Calculated properties

formula  case  method  remark  trap energy E_T − E_V for the 0/-1 transition, with E_V of 4H-SiC [eV]
interstitially incorporated O close to where the SiO2 film meets the 4H-SiC(11-20) substrate  0.6 Å inside a-SiO2 from interface 1, Si coordination number 2 (q = +2) and 2 (q = -2)  TASK  one site in one model; a metastable level in HSE06; its rebonding leaves an atom further out short of a bond; the defect moves or rebonds away from this site; its depth differs with its charge; the same calculation in HSE06 missed its lab check  2.20